According to DFT-r2SCAN, a cadmium dopant on a copper site in stannite Cu<sub>2</sub>S<sub>4</sub>SnZn (1 in every 10 substituted) has a substitution energy of 0.37 eV.

At the BEEF-vdW level, As substituting for Si (11-fold site) in Ni2Si in P-62m (1 in 9) (remark: doubtful: it includes the strain energy of another functional's geometry) shows a substitution energy of 0.88 eV.

At the LAK level, a silicon dopant on a phosphorus site in Ag<sub>3</sub>PSe<sub>4</sub> in P-43n, no. 218 (1 in every 4 substituted) (remark: doubtful: it includes the strain energy of another functional's geometry) shows a substitution energy of -0.84 eV.

According to DFT-HSE06, an antimony dopant on a silicon site (6-fold site) in MoSiTa in P-62m, no. 189 (1 in every 9 substituted) has a substitution energy of 3.09 eV.

At the r²SCAN+rVV10 level, an iron dopant on a nickel site in BNi<sub>2</sub>Sc in P3<sub>2</sub>12, no. 153 (1 in every 18 substituted) shows a substitution energy of 1.26 eV.

According to rVV10, an antimony dopant on a bismuth site (site 2 of 2) in Ag<sub>2</sub>Bi<sub>2</sub>O<sub>2</sub>SSe in P4mm, no. 99 (1 in every 8 substituted) has a substitution energy of 0.27 eV.

According to DFT-PBEsol, a zinc dopant on an iron site in FeZr<sub>3</sub> in P4/mmm, no. 123 (1 in every 8 substituted) has a substitution energy of -0.19 eV.

At the DFT-HSE06 level, a hafnium dopant on a magnesium site in wurtzite MgSe in P6<sub>3</sub>mc, no. 186 (1 in every 24 substituted) (remark: doubtful: it includes the strain energy of another functional's geometry) shows a substitution energy of 3.08 eV.

According to SG4, an indium dopant on a gallium site (site 3 of 7) in As<sub>2</sub>Ga<sub>7</sub>P<sub>4</sub>Sb in R3m, no. 160 (1 in every 21 substituted) (remark: doubtful: it includes the strain energy of another functional's geometry) has a substitution energy of 0.43 eV.

At the DFT-HSE06 level, a platinum dopant on an iron site in BFe<sub>2</sub> in I4/mcm, no. 140 (1 in every 16 substituted) (remark: doubtful) shows a substitution energy of -0.16 eV.

According to DFT-r2SCAN, a gadolinium dopant on a bismuth site (6-fold site) in BiNbO<sub>4</sub> in P-1, no. 2 (1 in every 4 substituted) (remark: doubtful: it includes the strain energy of another functional's geometry) has a substitution energy of -6.28 eV.

At the DFT-HSE06 level, a molybdenum dopant on a manganese site in Au<sub>2</sub>Mn in Pnma, no. 62 (1 in every 8 substituted) (remark: doubtful: it includes the strain energy of another functional's geometry) shows a substitution energy of 2.21 eV.

At the r²SCAN+rVV10 level, a tellurium dopant on an antimony site in Al<sub>5</sub>As<sub>5</sub>GaSb in P3m1, no. 156 (1 in every 4 substituted) (remark: doubtful) shows a substitution energy of 0.18 eV.

At the vdW-DF level, a lanthanum dopant on a niobium site (next to 5 Au and 9 Nb) in Au<sub>2</sub>Nb<sub>3</sub> in I4/mmm, no. 139 (1 in every 15 substituted) (remark: doubtful: it includes the strain energy of another functional's geometry) shows a substitution energy of 0.94 eV.

According to vdW-DF2, a hafnium dopant on a calcium site in CaGe<sub>2</sub>Rh<sub>2</sub> in I4/mmm, no. 139 (1 in every 5 substituted) has a substitution energy of 2.27 eV.

At the DFT-PBEsol level, a hafnium dopant on a tungsten site in wolframite-type MgO<sub>4</sub>W (1 in every 8 substituted) (remark: doubtful: two programs disagree under PBEsol) shows a substitution energy of 1.73 eV.

At the OFR2 level, a tantalum dopant on a hafnium site in Hf<sub>2</sub>Si in I4/mcm, no. 140 (1 in every 16 substituted) (remark: doubtful: it includes the strain energy of another functional's geometry) shows a substitution energy of 0.25 eV.

At the DFT (LDA) level, Ti substituting for Se (site 1 of 2) in γ-GaSe in R3m (1 in 14) (remark: doubtful: it includes the strain energy of another functional's geometry) shows a substitution energy of 3.29 eV.

At the MS-B86bl level, an indium dopant on a silicon site in Hf<sub>4</sub>N<sub>2</sub>Si in Cmcm, no. 63 (1 in every 4 substituted) (remark: doubtful: it includes the strain energy of another functional's geometry) shows a substitution energy of 1.75 eV.

At the r²SCAN+SOC level, a nitrogen dopant on a boron site (next to 1 B and 2 C) in B<sub>2</sub>CY in Pbam, no. 55 (1 in every 16 substituted) (remark: doubtful: it includes the strain energy of another functional's geometry) shows a substitution energy of 1.75 eV.

At the DFT-r2SCAN level, P substituting for As (site 3 of 3) in Ca2NbNi3As4 in C222 (1 in 12) shows a substitution energy of -0.39 eV.

At the MS-PBEl level, a cobalt dopant on a rhodium site in Al<sub>3</sub>Mg<sub>2</sub>Rh in R-3m, no. 166 (1 in every 4 substituted) (remark: doubtful: it includes the strain energy of another functional's geometry) shows a substitution energy of 1.65 eV.

According to DFT-r2SCAN, a germanium dopant on a gallium site (site 3 of 4) in ordered GaAs<sub>0.5</sub>Sb<sub>0.5</sub> in Pmn2<sub>1</sub>, no. 31 (1 in every 16 substituted) (remark: doubtful) has a substitution energy of 1.40 eV.

At the vdW-DF3-opt2 level, a silicon dopant on a germanium site in thortveitite-type Ge<sub>2</sub>In<sub>2</sub>O<sub>7</sub> (1 in every 6 substituted) shows a substitution energy of -3.69 eV.

According to PET-OMat-S (machine-learned potential), a molybdenum dopant on a palladium site in InPd in Pm-3m, no. 221 (1 in every 16 substituted) has a substitution energy of 2.20 eV.

According to TM, Pt substituting for Ir in Ir3Sn7 in Im-3m (1 in 12) (remark: doubtful: it includes the strain energy of another functional's geometry) has a substitution energy of 0.34 eV.

According to DFT-HSE06, a nickel dopant on a platinum site (11-fold site) in Ge<sub>3</sub>LaPt<sub>6</sub>Si in P-6m2, no. 187 (1 in every 18 substituted) has a substitution energy of 0.62 eV.

At the DFT-PBEsol level, Ga substituting for Zn in ZnCN2 in I-42d (1 in 12) shows a substitution energy of 1.60 eV.

At the DFT-PBEsol level, a bromine dopant on a sulfur site in S<sub>2</sub>SeY<sub>4</sub> in R-3m, no. 166 (1 in every 8 substituted) shows a substitution energy of 2.18 eV.

According to DFT-HSE06, V substituting for Zr in L12 ZrAl3 in Pm-3m (1 in 8) (remark: doubtful: it includes the strain energy of another functional's geometry) has a substitution energy of 1.79 eV.

At the TM level, a cadmium dopant on a zinc site in AuMgZn<sub>2</sub> in I4/mmm, no. 139 (1 in every 16 substituted) (remark: doubtful: it includes the strain energy of another functional's geometry) shows a substitution energy of 0.25 eV.

At the r²SCAN+SOC level, Mo substituting for W (site 3 of 3) in V2W3C2N3 in P3m1 (1 in 12) (remark: doubtful: it includes the strain energy of another functional's geometry) shows a substitution energy of -0.26 eV.